We ran N12 on Co4Cu (R-3m) and found that its density of states within about 0.2 eV of the Fermi energy is 1.000 states/eV per atom, its spin polarization near the Fermi level is -70.04 % and its largest atomic spin magnetic moment is 1.563 μB. We ran r²SCAN on a neutral vacant nitrogen site (site 1 of 3) in Nb4VN5 (P-6m2) (40 atoms per supercell, pure elements as reference) and found that its defect formation energy is 4.7 eV. We ran DFT-LDA on the (11-20) surface of WSiC2 (R3m) (6.2 Å film) (remark: doubtful: the gap is so narrow that the bands may be crossed or inverted) and found that its theoretical direct gap Eg,dir is 0.325 eV. When a neutral rhenium-on-silicon antisite defect (6-fold site) in TaReSi (P31m) (cell size N_atoms = 27) is calculated with r2SCAN+SOC, the density of states within about 0.4 eV of the Fermi energy is 0.511 states/eV per atom. When a (001) slab of CrB-type strontium monogermanide (film thickness 18.6 Å) is calculated with vdW-DF3-opt2 (remark: doubtful: it includes the strain energy of another functional's geometry), the surface formation energy is 0.7 J/m². When La8GeSe4S3 (R-3m) is calculated with HSE, the elastic stiffness c33 is 108.8 GPa, the elastic stiffness c44 is 61.25 GPa and the isotropic Poisson ratio (VRH) is 0.266. We ran HISS on a (11-20) slab of YbPt2B (P6_222) (film thickness 8.9 Å) and found that its density of states within about 0.2 eV of the Fermi energy is 0.265 states/eV per atom. We ran r²SCAN on a substitutional niobium impurity at the aluminum site (site 3 of 3) in aluminium tetraoxycarbide (Cmc2_1) (dopant: Nb, 12.5%) and found that its net spin magnetic moment per cell is 2 μB. We ran HISS on Si5GeSn4 (I-4m2) and found that its theoretical largest energy gap near the Fermi level is 1.008 eV and its theoretical energy separation between the highest filled and lowest empty states is 1.008 eV. When a substitutional cobalt impurity at the nickel site (site 1 of 4) in Ti4Ni4Ge3Si5 (Pm) (1 in every 8 substituted) is calculated with r²SCAN, the density of states within about 0.4 eV of the Fermi energy is 0.605 states/eV per atom. When a substitutional scandium impurity at the zirconium site in CaY2ZrP4 (P2/m) (1 in every 4 substituted) is calculated with GGA-PBEsol, the energy of substitution is 0.3 eV. We ran GGA-PBEsol on a (001)-oriented film of Au3Cu2 (film thickness ca. 13 Å, Miller indices {111} referred to the underlying tetragonal lattice) and found that its work function is 5.0 eV. When FeCoSi (P-62m) is calculated with HISS, the theoretical E_gap is 0.0 eV. We ran DFT-LDA on the (110) surface of B2 ScIr (Pm-3m) (6.8 Å film) and found that its work function is 4.1 eV. When the (100) surface of HfNi8 (I4/mmm) (7.6 Å film) is calculated with vdW-DF-C09, the work function is 4.4 eV. When a (001) slab of HfNbSn (I4/mmm) (film thickness 7.6 Å) is calculated with r²SCAN, the work function is 3.9 eV. We ran HSEsol on a (010) slab of Sr2GdO4 (Pbam) (film thickness 15.1 Å) and found that its magnetic moment is 0.9 μ_B/atom. We ran r²SCAN on a substitutional gallium impurity at the cadmium site in Cs2CdNiF6 (Fm-3m) (1 in every 4 substituted) (remark: not the ground state) and found that its net spin magnetic moment per cell is 7 μB and its largest atomic spin magnetic moment is 1.751 μB. When Co6Mg3AlSi2 (Immm) is calculated with HSE, the density of states within about 0.4 eV of the Fermi energy is 0.138 states/eV per atom, the polycrystalline shear modulus in the Voigt-Reuss-Hill approximation is 132.9 GPa, the Hill Young's modulus EH is 319.4 GPa, the maximum zone-centre phonon frequency ω_max of the modelled cell is 421.6 cm^-1, the isotropic Poisson ratio (VRH) is 0.202 and the longitudinal acoustic velocity (polycrystalline average) is 7.558 km s⁻¹. When a (010)-oriented film of La2AgSi (with a thickness of about 9 Å, orientation given in the ordered crystal's own axes) is calculated with GGA-PBEsol, the density of states within about 0.2 eV of the Fermi energy is 0.978 states/eV per atom. We ran GGA-PBEsol on a (010) slab of HfZrN2 (C2/m) (film thickness 7.9 Å) and found that its density of states within about 0.2 eV of the Fermi energy is 0.582 states/eV per atom. When a substitutional silver impurity at the platinum site in Pt2In3 (P-3m1) (dopant: Ag, 16.7%) is calculated with HSE, the density of states within about 0.4 eV of the Fermi energy is 0.214 states/eV per atom. When a neutral vacant aluminum site (site 1 of 4) in ScAlN2 (Pm) (cell size N_atoms = 32) is calculated with r²SCAN (remark: doubtful), the net spin magnetic moment per cell is 1 μB and the largest atomic spin magnetic moment is 0.595 μB. We ran optPBE-vdW on a substitutional gallium impurity at the zinc site in Sr5Mg4Zn (P4/mmm) (1 in every 4 substituted) (remark: doubtful: it includes the strain energy of another functional's geometry) and found that its energy of substitution is -0.4 eV.